Calculated properties

At the hybrid DFT (HSE06) level, La2Co2Pb in R-3m (on the lattice of La2Co2Ge) shows a calculated E_g of 0.0 eV.